Simulation summary

r2SCAN+rVV10 gives a (01-15)-oriented CaAu8Bi3 surface [R3m, No. 160] a γ_surf of 1.01 J m⁻².
r²SCAN predicts that a (10-11)-oriented Dy2Cr2Fe12Al3 surface [R-3m, No. 166] has a γ_surf of 1.76 J m⁻².
r2SCAN+rVV10 predicts that a (502)-oriented SrPtAs surface [P2_13, No. 198] (remark: perhaps lowered by a distortion) has a γ_surf of 0.93 J m⁻².
r²SCAN predicts that a (110)-oriented Cd4O3Se surface [I-42m, No. 121] has a γ_surf of 0.65 J m⁻².